[r²SCAN+rVV10] amorphous Si3N4 with 4.3 NH2 and 4.3 NH per nm², bis(diethylamino)silane adsorbed, 2.33 nm² cell (remark: one patch of a glass that a learned potential made; the slab has a lower form): difference in cell dipole moment, after minus before adsorption (positive if its positive end points outward) = -0.09 e Å, ZPE correction to E_ads = 0.04 eV, adsorption entropy ΔS_ads at 250 °C and 1 bar, harmonic approximation = -207 J/(mol K)
[r²SCAN+rVV10] amorphous Al2O3 with a surface F density of 7.2 nm⁻², (dimethylamino)trimethylsilane adsorbed, surface cell area 1.11 nm² (remark: one patch of a glass that a learned potential made; the slab has a lower form): difference in cell dipole moment, after minus before adsorption (positive if its positive end points outward) = 0.86 e Å, ZPE correction to E_ads = 0.13 eV, adsorption entropy ΔS_ads at 250 °C and 1 bar, harmonic approximation = -223 J/(mol K)
[r²SCAN+rVV10] bare TiN(100) slab, H2 adsorbed on a full inhibitor layer of acetylacetone (enol) (bound by Hacac → C5H7O2* + ½ H2; 3.4 per nm²), surface cell area 1.78 nm²: difference in cell dipole moment, after minus before adsorption (positive if its positive end points outward) = 0.00 e Å, work function change ΔΦ on adsorption = -0.01 eV, ZPE correction to E_ads = 0.14 eV, adsorption entropy ΔS_ads at 250 °C and 1 bar, harmonic approximation = -109 J/(mol K)
[r²SCAN+rVV10] pristine W(110), dicarbonyl(methylcyclopentadienyl)(nitrosyl)molybdenum adsorbed, surface cell area 1.13 nm² (remark: the adsorbed molecule has a nearly broken bond): difference in cell dipole moment, after minus before adsorption (positive if its positive end points outward) = 0.56 e Å, work function change ΔΦ on adsorption = -0.90 eV, ZPE correction to E_ads = -0.07 eV, adsorption entropy ΔS_ads at 250 °C and 1 bar, harmonic approximation = -263 J/(mol K)
[r²SCAN+rVV10] bare C54-TiSi2(001), tricarbonyl(2,3-dimethylbutadiene)ruthenium adsorbed, 1.57 nm² cell (remark: the slab has a lower form): difference in cell dipole moment, after minus before adsorption (positive if its positive end points outward) = -0.05 e Å, work function change ΔΦ on adsorption = 0.04 eV, ZPE correction to E_ads = -0.04 eV, adsorption entropy ΔS_ads at 250 °C and 1 bar, harmonic approximation = -263 J/(mol K)
[r²SCAN+rVV10] amorphous MoO3 with 4.1 OH per nm² (a model of molybdenum's native oxide), (cyclopentadienyl)tris(dimethylamido)hafnium adsorbed, 1.46 nm² cell (remark: an electron probably moves on adsorption; one patch of a glass that a learned potential made): difference in cell dipole moment, after minus before adsorption (positive if its positive end points outward) = 2.11 e Å, ZPE correction to E_ads = 0.10 eV, adsorption entropy ΔS_ads at 250 °C and 1 bar, harmonic approximation = -247 J/(mol K)
[r²SCAN+rVV10] a-SiO2 slab with 4.1 surface OH per nm², butyl(dimethylamino)dimethylsilane adsorbed, surface cell area 1.45 nm² (remark: one patch of a glass that a learned potential made; the slab has a lower form): difference in cell dipole moment, after minus before adsorption (positive if its positive end points outward) = 0.45 e Å, ZPE correction to E_ads = 0.03 eV, adsorption entropy ΔS_ads at 250 °C and 1 bar, harmonic approximation = -222 J/(mol K)
[r²SCAN+rVV10] Si(100)-(2×1) with two H per dimer, one on each dimer atom, tetrakis(ethylmethylamido)hafnium adsorbed, surface cell area 1.18 nm²: difference in cell dipole moment, after minus before adsorption (positive if its positive end points outward) = 0.12 e Å, ZPE correction to E_ads = 0.02 eV, adsorption entropy ΔS_ads at 250 °C and 1 bar, harmonic approximation = -226 J/(mol K)
[r²SCAN+rVV10] Cu2O(100) with 5.6×10¹⁴ cm⁻² bridging OH (copper native oxide model), MoOF4 adsorbed, surface cell area 1.43 nm² (remark: an electron probably moves on adsorption): difference in cell dipole moment, after minus before adsorption (positive if its positive end points outward) = -0.90 e Å, ZPE correction to E_ads = 0.03 eV, adsorption entropy ΔS_ads at 250 °C and 1 bar, harmonic approximation = -175 J/(mol K)
[r²SCAN+rVV10] bare Cu(111), 1-hexyne adsorbed, 0.88 nm² cell: difference in cell dipole moment, after minus before adsorption (positive if its positive end points outward) = 0.39 e Å, work function change ΔΦ on adsorption = -0.79 eV, ZPE correction to E_ads = 0.00 eV, adsorption entropy ΔS_ads at 250 °C and 1 bar, harmonic approximation = -206 J/(mol K)
[r²SCAN+rVV10] pristine Co(0001), HfI4 adsorbed, surface cell area 0.84 nm²: difference in cell dipole moment, after minus before adsorption (positive if its positive end points outward) = 0.46 e Å, work function change ΔΦ on adsorption = -1.00 eV, ZPE correction to E_ads = 0.00 eV, adsorption entropy ΔS_ads at 250 °C and 1 bar, harmonic approximation = -185 J/(mol K)
[r²SCAN+rVV10] a-Ta2O5 slab with 4.7 surface OH per nm², H2O adsorbed on a full inhibitor layer of aniline (bound by aniline + OH* → C6H6N* + H2O; 3.9 per nm²), surface cell area 1.27 nm² (remark: one patch of a glass that a learned potential made; the slab has a lower form): difference in cell dipole moment, after minus before adsorption (positive if its positive end points outward) = 0.16 e Å, ZPE correction to E_ads = 0.10 eV, adsorption entropy ΔS_ads at 250 °C and 1 bar, harmonic approximation = -145 J/(mol K)
[r²SCAN+rVV10] pristine Ru(0001), butylphosphonic acid adsorbed, surface cell area 1.01 nm²: difference in cell dipole moment, after minus before adsorption (positive if its positive end points outward) = 0.65 e Å, work function change ΔΦ on adsorption = -1.16 eV, ZPE correction to E_ads = -0.04 eV, adsorption entropy ΔS_ads at 250 °C and 1 bar, harmonic approximation = -208 J/(mol K)
[r²SCAN+rVV10] a-TiO2 slab with 4.1 surface OH per nm², tetrakis(dimethylamido)titanium adsorbed, surface cell area 1.46 nm² (remark: one patch of a glass that a learned potential made): difference in cell dipole moment, after minus before adsorption (positive if its positive end points outward) = 0.93 e Å, ZPE correction to E_ads = 0.25 eV, adsorption entropy ΔS_ads at 250 °C and 1 bar, harmonic approximation = -313 J/(mol K)
[r²SCAN+rVV10] hydroxylated m-ZrO2(-111) with 4.5 bridging OH/nm², bis(acetylacetonato)dioxomolybdenum adsorbed, surface cell area 1.33 nm² (remark: includes a rearrangement of the surface): difference in cell dipole moment, after minus before adsorption (positive if its positive end points outward) = 0.89 e Å, ZPE correction to E_ads = 0.07 eV
[r²SCAN+rVV10] pristine Mo(110), H2O adsorbed on a full inhibitor layer of ethanol (bound by EtOH → C2H5O* + ½ H2; 5.9 per nm²), surface cell area 1.54 nm² (remark: includes a rearrangement of the surface; the reference surface relaxed to a lower form): difference in cell dipole moment, after minus before adsorption (positive if its positive end points outward) = 0.11 e Å, work function change ΔΦ on adsorption = -0.13 eV, ZPE correction to E_ads = 0.04 eV, adsorption entropy ΔS_ads at 250 °C and 1 bar, harmonic approximation = -160 J/(mol K)
[r²SCAN+rVV10] aminated monoclinic HfO2(001), with 3.8 bridging NH2 and 3.8 bridging OH per nm², aniline adsorbed, 1.06 nm² cell (remark: the slab has a lower form): difference in cell dipole moment, after minus before adsorption (positive if its positive end points outward) = 0.20 e Å, ZPE correction to E_ads = 0.07 eV, adsorption entropy ΔS_ads at 250 °C and 1 bar, harmonic approximation = -184 J/(mol K)
[r²SCAN+rVV10] Cl/Si0.5Ge0.5(100)-(2×1) (two Cl per dimer, one on each atom), PCl3 adsorbed, surface cell area 1.22 nm² (remark: one random arrangement of the alloy): difference in cell dipole moment, after minus before adsorption (positive if its positive end points outward) = -0.15 e Å, ZPE correction to E_ads = 0.01 eV, adsorption entropy ΔS_ads at 250 °C and 1 bar, harmonic approximation = -149 J/(mol K)
[r²SCAN+rVV10] hydroxylated wz-ZnO(0001) slab with a bridging OH surface density of 5.6 nm⁻², HfCl4 adsorbed, surface cell area 1.08 nm² (remark: includes a rearrangement of the surface; the polar slab has an unscreened field): difference in cell dipole moment, after minus before adsorption (positive if its positive end points outward) = -1.14 e Å, ZPE correction to E_ads = 0.10 eV